First-principles data

crystal; case; method; remark; result
amorphous In-Zn mixed oxide with a molar In-to-Zn ratio of 1:1; "O atom (bonded to 3 In and 1 Zn; 2.70 Å from the defect) at an O vacancy holding one H (charge +1; as H on metal; the missing O was bonded to 3 In and 1 Zn; nearest metals Zn at 2.0 Å, In at 2.2 Å, In at 2.2 Å, In at 2.7 Å and Zn at 3.3 Å)"; DFT-r2SCAN; "not checked against measurements; a learned potential made the glass; without the cell's charged background, about 0.2 eV higher per unit of positive charge; with the core hole its sign may differ"; "initial-state chemical shift of the O 1s binding energy from its mean in the defect-free film 0.61 eV; initial-state O 1s core-level binding energy shift relative to the same atom in the defect-free structure 0.12 eV"
amorphous Al2O3 bearing 7.2 OH groups per square nanometer; O atom (bonded to C, and to Al of the surface) of intact adsorbed EtCOOH, adsorbed at an areal density of 0.90/nm²; r²SCAN ΔSCF on r²SCAN+rVV10 geometries; "one small patch, and a learned potential made the glass; the surface is metastable, as it has a lower form"; "O 1s binding energy (referenced to the vacuum level of the adsorbate-free surface, calibrated to one measured line) 538.13 eV; oxygen 1s core-electron binding energy shift (ΔCEBE) from the same level in the substrate 2.09 eV; initial-state O 1s chemical shift referenced to the substrate signal 1.47 eV; O 1s XPS shift due to final-state effects, measured from the substrate's own peak 0.62 eV"
CHF3 adsorbed on Si(100)-(2×1), with one Cl on each dimer atom; coverage 0.85 per nm², intact; rev-vdW-DF2//r²SCAN+rVV10; not checked against measurements; E_ads (negative for stable adsorption) -0.14 eV
the gas-phase dissociation C2HF3⁻ → CHF=CF⁻ + F; parent molecule: trifluoroethylene; ωB97M-V//ωB97X-D3(BJ); "not checked against measurements; the ion is at best metastable"; D(0 K) 2.86 eV
amorphous In-Ga-Zn oxide (In:Ga:Zn = 2:3:1); "In atom (bonded to 5 O; to 6 O without the defect; 2.26 Å from the defect) at an O vacancy (charge 0; the missing O was bonded to 1 In and 2 Ga; nearest metals Ga at 1.5 Å, Ga at 1.5 Å, In at 2.3 Å, Ga at 2.7 Å and Ga at 3.5 Å)"; HSE06 on r²SCAN geometries; "such values missed their lab check, which had only other elements; a learned potential made the glass"; ¹¹⁵In C_Q 373 MHz
an adlayer of atomic C on Si-terminated Mo3Si(110); 1.35 nm² cell; rev-vdW-DF2; "not checked against measurements; the surface itself rearranges; lies above a mixture of thinner and denser layers in rev-vdW-DF2"; "adlayer formation energy per adsorbate at 5.9/nm², with gaseous CH4 and H2 as reference states 2.29 eV; adlayer formation energy per adsorbate at 11.8/nm², with gaseous CH4 and H2 as reference states 2.11 eV"
Sb3/Ti(0001); most stable cluster geometry obtained, surface reaction not included; RPBE; "the same calculation in r2SCAN+rVV10 missed its lab check; the slab's magnetism may be an artefact"; "energy per atom to break the cluster up completely into isolated adatoms on the surface -0.06 eV; energy cost of splitting off one atom as an isolated adatom -0.11 eV; cluster binding energy per atom with respect to atoms in vacuum (> 0 if bound) 3.89 eV"
SF4 adsorbed on the hydroxylated monoclinic HfO2 (-111) surface (2.3 terminal OH/nm² and 2.3 bridging OH/nm²); coverage 0.76 per nm², reacted: split into SF3 (on O) and F (on Hf), 1 S-F bond opened; r²SCAN+rVV10; "not checked against measurements; other products may be lower"; E_ads for reactive adsorption from the gas phase (negative if exothermic) -1.66 eV
amorphous SiO2 with 4.1 OH per nm²; "reaction O-[C5H13O2Si]* + HfI4 → O-HfI3* + [C5H13O2Si]I at a full inhibitor layer of trimethoxy(propyl)silane (bound by Si(nPr)(OMe)3 + H* → SiC5H13O2* + CH4O; 2.8 per nm²), less one molecule per cell,, 1.45 nm² cell"; r²SCAN+rVV10; "one patch of a glass that a learned potential made; the slab has a lower form"; "Si–I distance of the forming or breaking bond in the activated complex 2.60 Å; Hf–O distance of the forming or breaking bond in the activated complex 2.50 Å; Si–O distance of the forming or breaking bond in the activated complex 1.96 Å; Hf–I distance of the forming or breaking bond in the activated complex 4.52 Å"
gaseous RhF5I; -; ωB97M-V//ωB97X-D3(BJ); "spin-contaminated; a ground state's spin is unsure"; spin multiplicity of the ground state 2
sublimation Zn4(C6H10NO2)4(Me)4(s) → Zn4(C6H10NO2)4(Me)4(g) (C6H10NO2 has SMILES O=C([O-])N1CCCCC1); molecular crystal, space group P42/n, Z = 2 in the primitive cell; PBE0-D4//rev-vdW-DF2; the same calculation in rev-vdW-DF2 missed its lab check on differences between like compounds; "electronic sublimation energy (no vibrational corrections) 176.5 kJ/mol; approximate solid-to-gas enthalpy change at 298 K (static energy change − 2RT) 171.5 kJ/mol; D4 vdW part of the vibrationless sublimation energy 183.0 kJ/mol"
a Si vacancy with added 4 H near the interface of SiO2 on the polar faces of 4H-SiC; 3.2 Å into the 4H-SiC from interface 1, the Si face, (0001), of 4H-SiC against SiO2; DFT-HSE06; "one site in one model; the defect moves or rebonds away from this site; not checked against measurements"; "energy released on binding 4 free H atoms at constant charge 0 16.24 eV; binding energy (positive if bound) relative to 4 free H atoms (Fermi level at the VBM of 4H-SiC) 12.79 eV; binding energy (positive if bound) relative to 4 free H atoms (Fermi level at mid-gap of 4H-SiC) 15.51 eV"